Simulation summary

DFT (LDA) gives a sheet of MoSe2 a valence band maximum below the vacuum level of 5.46 eV. PBEsol+D3(BJ) gives a sheet of SnSSe (P21/m) (1 layer) a valence band maximum below the vacuum level of 6.05 eV. HSEsol predicts that the (11-20) surface of Cd2SeTe (P3m1) (8.8 Å film) has a valence band maximum below the vacuum level of 6.13 eV. DFT-PBE gives a (11-20)-oriented surface of YScAl2N4 (R-3m, rhombohedral) (7.8 Å film) a valence band maximum below the vacuum level of 3.39 eV. DFT-PBE predicts that a (11-20)-oriented surface of hexagonal ZnS (7.7 Å film) has a valence band maximum below the vacuum level of 6.24 eV. Experimentally, ZnS (phase not stated) has an ionisation energy of 7.6 eV. optB88-vdW gives a (100)-oriented surface of BaZnOS (Cmcm, orthorhombic) (7.8 Å film) a valence band maximum below the vacuum level of 4.29 eV. DFT (r2SCAN) predicts that a (0001)-oriented surface of ilmenite MgTiO3 (13.9 Å film) has a valence band maximum below the vacuum level of 6.01 eV. hybrid DFT (HSE06) gives the (11-20) surface of HgCdSeTe (R3m) (9.1 Å film) a valence band maximum below the vacuum level of 5.80 eV.